Q: What does GGA-PBE give for BaNd2ZnS5 in I4/mcm, #140 (remark: 4f levels left out)?
A: The calculated least direct gap is 1.17 eV.

Q: What does HSE give for Bi2ThSbO4F5 in P21/m?
A: The calculated least direct gap is 4.28 eV and the calculated band gap with spin-orbit coupling is 3.75 eV.

Task: estimate the optB86b-vdW result for La2GeI2 in R-3m, #166.
Answer: calculated least direct gap 0.36 eV

Task: estimate the r2SCAN+rVV10 result for Li5AlS4 in P21/m, #11.
Answer: calculated least direct gap 4.31 eV

Q: What does r2SCANh give for KYMgCl6 in P312?
A: The calculated least direct gap is 6.16 eV, the density is 2.26 g/cm³ and the energy above competing phases is 64 meV/atom.

Q: What does HSE give for K2(N3)Br in P4/mbm?
A: The calculated least direct gap is 5.06 eV.

Task: estimate the HSE result for Li5Cu3S4 in P-43m, #215.
Answer: calculated least direct gap 2.87 eV

Task: estimate the r2SCAN+U result for Cu2TiF6 in P-31m.
Answer: calculated least direct gap 0.96 eV

Task: estimate the HSE result for CsKMg2F6 in Fm-3m, #225.
Answer: calculated least direct gap 8.81 eV, density 3.98 g/cm³ and energy above competing phases 48 meV/atom

Task: estimate the HSE result for Li2PtO2 in Immm, #71.
Answer: calculated least direct gap 3.80 eV and density 7.69 g/cm³

Q: What does HSE06+D3 give for AlOCl (aluminum oxychloride) in Pmmn, #59?
A: The calculated least direct gap is 7.75 eV, the density is 3.00 g/cm³ and the energy above competing phases is 14 meV/atom.
In experiments on it, the density is 2.6 g/cm³ (powder, X-ray density, X-ray diffraction).

Task: estimate the r²SCAN result for Li2BaOs2O7 in I4/mmm, #139.
Answer: calculated least direct gap 0.99 eV

Task: estimate the r2SCAN+U result for VO (vanadium monoxide) in Cmcm, #63.
Answer: calculated least direct gap 2.46 eV

Task: estimate the HSE result for Ba5Ca2Th2O11 in I4/mmm.
Answer: calculated least direct gap 3.04 eV

Q: What does r2SCAN+U give for Cr2OF5 in C2, #5?
A: The calculated least direct gap is 0.93 eV.

Q: What does HSE give for Al(CO3)F in P-62c, #190?
A: The calculated least direct gap is 8.55 eV, the density is 2.34 g/cm³ and the energy above competing phases is -4 meV/atom.